First-principles data

formula	space group	theory	result
LaY5Al6	Immm	r²SCAN	La 5d contribution to N(E_F) in states per eV per La atom 0.50; La 4f contribution to N(E_F) in states per eV per La atom 0.097; Y 4d contribution to N(E_F) in states per eV per Y atom 0.43; Al 3p contribution to N(E_F) in states per eV per Al atom 0.17
CuLaPtY	Amm2	r²SCAN	absorption cross section per unit volume of a small sphere in water from 400 to 700 nm 23 μm²/μm³; absorption cross section per unit volume of a small sphere in water from 700 to 1350 nm 6.7 μm²/μm³